{"compound": "orthorhombic MoN", "space_group": "Pnma", "system": "Pt impurity, rich limits from the elemental reference phases or the onset of spontaneous vacancy formation, neglecting secondary compound phases", "method": "PBEsol on r²SCAN geometries", "remark": "the same calculation in r2SCAN missed its lab check; the perfect host can distort, which makes this less sure; this route is in doubt", "equilibrium activation energy Q for diffusion via Mo vacancies in the Mo-rich limit, measured from its lowest-energy site [eV]": 3.50, "Q (V_Mo mechanism, equilibrium, N-rich, from the most stable site) [eV]": 2.43}